First-principles data

- gas-phase reaction cyclo[C(CH2CH3)(SiH3)CHCHCHCH] → cyclo[C(SiH3)CHCHCHCH] + C2H5: a collision-limit estimate on ωB97M(2)//PBE0-D3(BJ) with Lindemann falloff (remark: not checked against measurements) lg(k_upper / s⁻¹) at 300 °C, 100 Pa of N₂ -6.8
- gaseous TaO2Cl, name: chlorodioxotantalum: ωB97X-D3(BJ) energy of zero-point vibrations 0.189 eV
- AlClI₂* on γ-TiAl(110) with Al termination: rev-vdW-DF2 ΔZPE_ads 0.01 eV, net charge of the adsorbed species by Bader analysis -1.27 e, ΔΦ_ads at an area of 1.37 nm² per adsorbate 0.43 eV, highest harmonic vibrational frequency of the adsorbate 291 1/cm
- vacancy-compensated Co-doped HfO₂ (monoclinic, P21/c) with 3.12% Co on cation sites and 1.56% vacancies on O sites, stress-free, one quasi-random Hf31CoO63 cell: HSE06 on r2SCAN+rVV10 geometries (remark: not checked against measurements) shift of the highest occupied level from its position in the polar Pca2_1 phase, using anion alignment 0.02 eV, conduction band minimum relative to that of the polar Pca21 phase (aligned at the anions) 0.18 eV
- bare α-Al2O3(0001), Cl atom (bonded to Al of the surface) of reacted BCl3 (split into BCl2 (on Al and O) and Cl (on Al)), coverage 0.73 per nm²: r2SCAN on r2SCAN+rVV10 geometries (remark: other products may be lower) ground-state Bader charge of Cl -0.83 e, final-state Bader charge of Cl, including the core-hole charge 0.03 e, change in adsorbate Bader electron population from the ground state to the core-hole state (overestimates electron transfer) 0.13
- isolated system of one neutral phosphorus atom and one neutral rhenium atom, lowest electronic state found, head-on collision, by centre-of-mass energy: scalar-relativistic Hartree-Fock (remark: not checked against measurements) closest-approach distance at 1000 eV 0.575 Å, closest-approach distance at 3000 eV 0.4046 Å
- slab model of the orthorhombic Pca21 ZrO₂ (101) surface (free-standing, 8 cation layers), polar axis c, at -1.5% biaxial strain, with 1 × (OH⁻ added on the positive face and H⁺ added on the negative face) per 36 Å² cell: HSE06 on r2SCAN+rVV10 geometries (remark: not checked against measurements; sensitive to the arrangement of H; the k-mesh can miss a band edge) electron affinity from the bulk CBM at the positive polar surface 1.45 eV, electron affinity from the bulk CBM at the negative polar surface 1.43 eV
- gas-phase reaction SnCl3(NHEt) → SnCl3(NH2) + C2H4: transition-state theory on ωB97M-V//PBE0-D3(BJ) (remark: not checked against measurements) log10 k∞ (s⁻¹) at 200 °C -19.8, log10 k∞ (s⁻¹) at 300 °C -13.9, log10 k∞ (s⁻¹) at 400 °C -9.8
- F-terminated Si₀.₅Ge₀.₅(100)-(2×1) with one F per dimer atom, etch step (*GeF)(*Si)2SiF + HF(g) → (*GeF)(*Si)SiF2 + *SiH (HF breaking the Si-Si back bond), at the Si that starts bonded to F at 1.60, Si at 2.35, Si at 2.36 and Ge at 2.47 Å, whose 2.36 Å bond breaks, 1.22 nm² cell: rev-vdW-DF2//r2SCAN+rVV10 (remark: not checked against measurements; one random arrangement of the alloy) energy change on adsorption of the intact reactant (negative if bound) -0.52 eV, reaction energy from separated reactants to product -0.79 eV
- N_O in amorphous In-Ga-Zn-O (In:Ga:Zn = 4:1:1), charge -1, as a nitride ion, with N bonded to In at 2.07 Å, In at 2.09 Å, In at 2.11 Å: r²SCAN (remark: a learned potential made the glass; in a larger cell the conduction band may take its electrons) highest harmonic LVM wavenumber of the defect in a rigid host 696 1/cm, q_Bader of that N -1.51 e
- (111)-oriented CoSi₂ with a bare surface ending in the atomic planes Si, Co, Si, surface Si atom (bonded to 3 Co and 2 Si, and to Sn of the adsorbate; 0.1 Å below the adsorbate-free surface's top heavy atom) beside reacted Sn(NMe2)4 (split into C6H18N3Sn (on Co and Si) and C2H6N (on Si)), coverage 0.91 per nm²: RPBE ΔSCF on r2SCAN+rVV10 geometries (remark: its lab check passed, but had no case like this; other products may be lower) Si 2p3/2 core-level binding energy relative to E_F (calibrated against one experimental peak) 98.98 eV, Si 2p3/2 CLS relative to the substrate component -0.52 eV
- amorphous SiO2 of ordinary density, built by bond switching, one N2 molecule: PBE0-D3(BJ) on r2SCAN+rVV10 geometries (remark: not checked against measurements; the glass is a bond-switching model) solution energy at the most stable site (relative to the free gas, negative if bound, median of 5 cells) -0.27 eV